Computed values

We ran PBE+D3(BJ) on TiZrS4 [P3m1] (remark: doubtful: the gap is so narrow that the bands may be inverted) and found that its direction-averaged hole mass mh (harmonic mean) is 0.565 m_e.
When a sheet of indium iodide (InI) (uniaxial strain εyy = +0.5%, y in-plane and ⊥ shortest lattice vector) is calculated with LDA (remark: doubtful), the direction-averaged hole mass mh (harmonic mean) is 0.225 m_e.